DFT results

3C-SiC (space group F-43m), N migration by the interstitial mechanism, path: the lowest for long-range travel, charge 0; r²SCAN (remark: not checked against measurements); migration barrier E_m 2.25 eV
Al₂Lu (space group Fd3̄m), Al interstitial (Alᵢ); RPBE (remark: the same calculation in r2SCAN missed its lab check on diffusion in compounds); migration barrier E_m 0.13 eV; diffusion activation energy Q, E_f + E_m, stoichiometric composition at 300 °C 3.87 eV